Simulation summary

| Crystal | Symmetry | Case | Functional | Remark | Result | experiment |
|---|---|---|---|---|---|---|
| Bi2ScSbSe2Te4 | Pm | sheet, 2 layers | HSE | - | computed band gap 1.16 eV | - |
| anti-K2NiF4-type Sr4Sb2O | - | - | MACE-MPA-0 (machine-learned potential) | - | elastic constant C44 22.06 GPa; Poisson's ratio (Hill average) 0.234; longitudinal speed of sound in a polycrystal 4.049 km/s; transverse speed of sound in a polycrystal 2.386 km/s; elastic Debye temperature 250.7 K | - |
| MoRuSi | F-43m | (110) surface, 8.1 Å film | LDA | doubtful: it includes the strain energy of another functional's geometry | surface energy 2.88 J/m² | - |
| Cd3SeTe2 | No. 157 | - | PET-OMat-S+D3(BJ) (machine-learned potential) | - | volume 32.6 Å³ per atom | - |
| Nb3S4 | P63/m | neutral S vacancy (6-fold site), 28-atom cell, Nb-rich | PET-MAD-S 1.6 (machine-learned potential) | - | formation energy 1.35 eV | - |
| Au | I4/mmm | (100) surface, 15.2 Å film | LDA | - | work function 5.31 eV | Au (fcc, Fm-3m): work function = 5.22 eV (single crystal, (100) face) |
| Nb2PdS6 | No. 12 | - | PET-OMAD-S (machine-learned potential) | doubtful: it includes the strain energy of another functional's geometry | formation energy -0.89 eV per atom | - |
| MgIn5 | - | (10-10) film, about 10 Å thick ({11-20} on the underlying hexagonal axes) | r2SCAN+D3(BJ)-ATM | - | computed band gap 0.00 eV | - |
| Li3Cu | Pm-3m | - | GGA-PBEsol | - | energy of mixing from Li and Cu in the Fm-3m structure 66.96 meV/atom; Poisson's ratio (Hill average) 0.308; longitudinal speed of sound in a polycrystal 4.326 km/s; transverse speed of sound in a polycrystal 2.280 km/s; elastic Debye temperature 309.6 K | - |
| ordered In0.5Ga0.5As0.5Sb0.5 | No. 156 | (11-20) slab, 10.7 Å thick film | optB88-vdW | doubtful: it includes the strain energy of another functional's geometry | surface energy 0.52 J/m² | - |
| SrCa2F6 | Immm | (110) surface, 9.8 Å film | PET-MAD-S 1.6+D3(BJ) (machine-learned potential) | - | surface energy 0.56 J/m² | - |
| IrSeTe | R3 | Bi substituting for Te (site 2 of 2), 1 in 8 | GGA-PBE | doubtful | density of states within about 0.4 eV of the Fermi level 0.632 states/eV per atom | - |